{"formula": "W2CrReO12", "sg": "I4/mmm, #139", "xc": "PET-OMat-S (machine-learned potential)", "remark": "doubtful: the cell and its end members may not have kept one structure", "energy of mixing from WReO6 and WCrO6 in the P4/mmm structure [meV/atom]": -71.06}